First-principles data

Formula; Symmetry; Case; lab value; Theory; Result
Bi2SnSe2Te2; R3m; -; -; rev-vdW-DF2; "mass per unit volume 7.223 g/cc; nearest-neighbor distance averaged over all atoms 2.983 Å; cell length a 4.311 Å; c-axis length 40.70 Å; average nearest-neighbor distance at the 6-coordinate Bi site 3.129 Å"
ordered Ga0.25Al0.75N; Cm; Cm atomic arrangement with 46% mixed pairs; -; PBEsol; "mass per unit volume 4.014 g/cc; nearest-neighbor distance averaged over all atoms 1.897 Å; cell length a 10.09 Å; b-axis lattice constant 6.258 Å; c-axis length 7.402 Å; lattice angle β of the conventional cell 132.9 deg"
La2IrCuSb4; P-4m2; -; -; PBEsol; "mass per unit volume 8.678 g/cc; nearest-neighbor distance averaged over all atoms 2.924 Å; cell length a 4.440 Å; c-axis length 9.908 Å; average nearest-neighbor distance at the 4-coordinate Ir site 2.639 Å"
AlIn4P3Sb2; Cm; -; -; PBEsol; "mass per unit volume 4.962 g/cc; nearest-neighbor distance averaged over all atoms 2.537 Å; cell length a 22.33 Å; b-axis lattice constant 4.263 Å; c-axis length 6.002 Å; lattice angle β of the conventional cell 105.4 deg"
Ca3GeS; Pm-3m; -; -; r2SCAN; "mass per unit volume 2.608 g/cc; nearest-neighbor distance averaged over all atoms 2.833 Å; cell length a 5.232 Å; shortest Ca nearest-neighbor distance 2.616 Å"
ZnCuO2; P-4m2; -; -; PBE; "mass per unit volume 5.517 g/cc; nearest-neighbor distance averaged over all atoms 1.989 Å; cell length a 3.206 Å; c-axis length 4.713 Å; average nearest-neighbor distance at the 4-coordinate Cu site 1.990 Å"
NiCoB2; Pmn21; -; -; PBE; "mass per unit volume 7.286 g/cc; nearest-neighbor distance averaged over all atoms 1.955 Å; cell length a 2.985 Å; b-axis lattice constant 5.432 Å; c-axis length 3.915 Å; average nearest-neighbor distance at the 7-coordinate Ni site 2.165 Å"
SnCdBaH2; P3m1; -; -; PBEsol; "mass per unit volume 6.223 g/cc; nearest-neighbor distance averaged over all atoms 2.058 Å; cell length a 4.846 Å; c-axis length 4.861 Å; average nearest-neighbor distance at the 6-coordinate Ba site 2.825 Å"
double perovskite AlSr2SbO6; -; ε_[110] = +0.75%, uniaxial; -; PBE; "mass per unit volume 5.722 g/cc; nearest-neighbor distance averaged over all atoms 2.109 Å; shortest O–neighbor distance in the first coordination shell 1.924 Å; maximum distance from O to its first-shell neighbors 2.000 Å; average lateral strain -0.162 %"
Bi2CuNi3; P-6m2; -; -; PBE; "mass per unit volume 11.03 g/cc; nearest-neighbor distance averaged over all atoms 2.668 Å; cell length a 4.541 Å; c-axis length 5.543 Å; average nearest-neighbor distance at the 11-coordinate Bi site 2.836 Å"
WSb2; Fdd2; -; -; PBE; "mass per unit volume 10.02 g/cc; nearest-neighbor distance averaged over all atoms 2.707 Å; cell length a 13.01 Å; b-axis lattice constant 14.09 Å; c-axis length 6.185 Å; average nearest-neighbor distance at the 6-coordinate W site 2.763 Å"
AlNi2Co2Si7; Fmm2; -; -; PBE; "mass per unit volume 4.799 g/cc; nearest-neighbor distance averaged over all atoms 2.322 Å; cell length a 7.642 Å; b-axis lattice constant 7.661 Å; c-axis length 10.85 Å; average nearest-neighbor distance at the 10-coordinate Al site 2.578 Å"
Ca3SSe2; P3m1; -; -; PBE; "mass per unit volume 3.344 g/cc; nearest-neighbor distance averaged over all atoms 2.934 Å; cell length a 4.099 Å; c-axis length 21.18 Å"
TaTiN2O; Fmmm; -; -; PBEsol; "mass per unit volume 8.025 g/cc; nearest-neighbor distance averaged over all atoms 2.011 Å; cell length a 7.385 Å; b-axis lattice constant 7.584 Å; c-axis length 8.065 Å; average nearest-neighbor distance at the 8-coordinate Ti site 2.492 Å"
NiRu; P3m1; -; -; PBEsol; "mass per unit volume 11.00 g/cc; nearest-neighbor distance averaged over all atoms 2.511 Å; cell length a 2.623 Å; c-axis length 16.19 Å; average nearest-neighbor distance at the 12-coordinate Ni site 2.568 Å"
Ag2H6SeSO10; P1; -; -; PBEsol; "mass per unit volume 3.555 g/cc; nearest-neighbor distance averaged over all atoms 1.356 Å; cell length a 5.573 Å; b-axis lattice constant 5.578 Å; c-axis length 8.032 Å; average nearest-neighbor distance at the 6-coordinate Ag site 2.504 Å"
SnS2; I-42d; -; SnS2 (P-3m1): density 4.5 g/cm³ (288 to 298 K); PBE+D3(BJ); "mass per unit volume 3.834 g/cc; nearest-neighbor distance averaged over all atoms 2.424 Å; cell length a 5.491 Å; c-axis length 10.51 Å; shortest Sn nearest-neighbor distance 2.424 Å"
SbWAs3; R-3c; -; -; PBEsol; "mass per unit volume 8.495 g/cc; nearest-neighbor distance averaged over all atoms 2.553 Å; cell length a 7.117 Å; c-axis length 14.18 Å; average nearest-neighbor distance at the 11-coordinate Sb site 3.159 Å"
Ge2Mn2O5; P-3m1; -; -; rev-vdW-DF2; "mass per unit volume 5.271 g/cc; nearest-neighbor distance averaged over all atoms 2.040 Å; cell length a 2.869 Å; c-axis length 14.81 Å; average nearest-neighbor distance at the 6-coordinate Mn site 1.920 Å"
SnZrO4; Pnc2; -; -; r2SCAN; "mass per unit volume 6.208 g/cc; nearest-neighbor distance averaged over all atoms 2.035 Å; cell length a 5.233 Å; b-axis lattice constant 4.915 Å; c-axis length 5.697 Å; average nearest-neighbor distance at the 4-coordinate Zr site 2.070 Å"
ScSbTe3; P3m1; -; -; r²SCAN+D3(BJ); "mass per unit volume 5.154 g/cc; nearest-neighbor distance averaged over all atoms 2.840 Å; cell length a 4.339 Å; c-axis length 10.86 Å; average nearest-neighbor distance at the 6-coordinate Sb site 3.063 Å"
SnInPd2; P4/mmm; -; -; PBEsol; "mass per unit volume 10.56 g/cc; nearest-neighbor distance averaged over all atoms 2.835 Å; cell length a 4.665 Å; c-axis length 3.224 Å; average nearest-neighbor distance at the 12-coordinate Pd site 2.977 Å"
YInN2; R3m; -; -; PBEsol; "mass per unit volume 5.767 g/cc; nearest-neighbor distance averaged over all atoms 2.186 Å; cell length a 3.626 Å; c-axis length 17.59 Å; average nearest-neighbor distance at the 4-coordinate Y site 2.228 Å"
Au2SiPSb; Amm2; -; -; PBEsol; "mass per unit volume 9.004 g/cc; nearest-neighbor distance averaged over all atoms 2.417 Å; cell length a 10.25 Å; b-axis lattice constant 3.533 Å; c-axis length 11.71 Å; mean first-shell distance at the Si site 2.452 Å"